Simulation summary

PBEsol predicts that the band of the O-H stretch of weakly hydrogen-bonded OH bonded to B (one mode per cell) at the reacting site before the step B-O-H* + HfCl4 → B-O-HfCl3* + HCl (earlier: BCl3 binds at O-H and loses Cl as HCl, then H2O replaces the grafted group's Cl with OH, releasing HCl (twice)) on alpha-cristobalite SiO2 (101) surface carrying 4.9 × 10¹⁴ single silanols/cm² (1.6 nm² cell) has a mean bond distance of the stretching bonds of 0.980 Å.